Computed values

With r2SCAN-L, we obtain for Hf2C (P-3m1) a density of states N(E) averaged over approximately E_F ± 0.2 eV of 0.669 states/eV per atom and an average electron speed at the Fermi level of 3.352 10⁵ m/s.
Calculations on Al2Ru3W (P4/mmm, #123) ((100) in-plane biaxial strain of +2%, no out-of-plane cell relaxation) with HISS yield a density of states N(E) averaged over approximately E_F ± 0.2 eV of 0.254 states/eV per atom and an avg. in-plane stress (+ = tension) of 10.98 GPa.
With DFT (r2SCAN), we obtain for RhGeO4 (Cmmm) (-1% uniaxial strain along [010]) a density of states N(E) averaged over approximately E_F ± 0.2 eV of 0.468 states/eV per atom, an E_strain of 1.672 meV atom⁻¹ and a uniaxial stress (tension positive) of -5.685 GPa.
Calculations on RhTa (P4/mmm, #123) with PBEsol+SOC yield a density of states N(E) averaged over approximately E_F ± 0.2 eV of 0.745 states/eV per atom and an average electron speed at the Fermi level of 6.169 10⁵ m/s.